Simulation summary

Crystal & Space group & Case & Theory & Remark & Result \\
\hline
HI(ads) on the mixed Mo–Si termination of tetragonal MoSi$_2$(110) & - & - & rev-vdW-DF2 & - & shortest adsorbate-to-substrate I–Mo bond distance 2.85 Å; I–H bond length in the adsorbate 1.66 Å \\
VAl$_3$ & I4/mmm, no. 139 & cleavage fracture on (110) planes, D0₂₂ structure, non-symmetric cleavage between layers 1.32 Å apart (Al termination vs V,Al termination) & r²SCAN & not checked against measurements; r2SCAN probably overstates the clean faces' magnetism & relaxed work of separation W$_{sep}$ in the 1×1 surface cell (both surfaces combined) 3.95 J m⁻²; unrelaxed cleavage energy (total for both faces) 4.11 J m⁻²; critical cleavage stress σ$_c$ for rigid separation 30.0 GPa; separation δ at maximum traction 0.45 Å; ideal work of separation per severed bond (no relaxation) 0.47 eV \\